Computed values

PBEsol gives a neutral vacant Ti site (VTi) (site 1 of 2) in BST50 (space group R3m) (40-atom supercell, referenced to the pure elements) a defect formation energy of 15.0 eV. PBEsol gives Si$_{8}$Ge$_{7}$C (space group Pm) (remark: doubtful: it includes the strain energy of another functional's geometry) an energy of mixing from SiGe and SiC in the Pm structure of 68.67 meV/atom. PBE gives a slab cut parallel to the (11-20) plane of calcium disilicide (about 8 Å thick, with strontium in place of the outermost calcium) a work function of 3.3 eV. PBE+D3 predicts that Al at the Ge position (AlGe) (site 2 of 2) in cadmium germanium arsenide (space group Amm2) (substituted fraction x = 1/8) has a density of states within about 0.4 eV of the Fermi level of 0.290 states/eV per atom.